DFT results

Task: estimate the GGA-PBEsol result for PdAu$_2$O$_4$ (space group Cmmm) (temperature: 300).
Answer: share of the heat-carrying phonons' scattering that is by four-phonon collisions at 300 K by the Boltzmann equation in PBEsol 8 % and free path beyond which half of the heat is carried at 300 K by the Boltzmann equation in PBEsol 94.6 nm